Computed values

Cr2Mn3Ga in P4/mmm | r2SCAN | maximum local magnetic moment 3.77 μ_B | saturation magnetic polarisation J_s 0.66 T | spin polarization ratio at the Fermi energy (absolute value) 14 %
FeSbTe in P2₁/c | r2SCAN | maximum local magnetic moment 1.51 μ_B | saturation magnetic polarisation J_s 0.00 T | spin polarization ratio at the Fermi energy (absolute value) 0.00 % | energy gain of the FM state over the most stable alternative spin configuration -44 meV per magnetic atom